Calculated properties

1. Li2TaNbO6 [R3], -2% uniaxial strain along [0001]: optB88-vdW (remark: doubtful) mean electron mass 1.43 m_e
2. Cd8SSe7 [Pm], +1.5% shear strain between [100] and [010]: DFT-PBE mean electron mass 0.08 m_e
3. Al3PAs2 [Imm2], on the lattice of Ga3PAs2: DFT (r2SCAN) (remark: doubtful) mean electron mass 0.32 m_e
4. sodium lutetium sulfide [R3̄m, no. 166]: DFT-PBE mean electron mass 0.53 m_e
5. Ruddlesden-Popper Sr2SnO4 [I4/mmm], -1.6% biaxial strain in the (110) plane: DFT (r2SCAN) mean electron mass 0.37 m_e
6. Pb₂SSe [Pmm2, no. 25]: DFT-PBEsol mean electron mass 0.12 m_e
7. zirconium titanate [P4̄m2, no. 115], at p = 5 GPa: DFT-PBEsol (remark: doubtful) mean electron mass 0.97 m_e
8. YAl₃InN₅ [Imm2, no. 44], at the lattice parameters of YSc₃InN₅: SCAN mean electron mass 0.14 m_e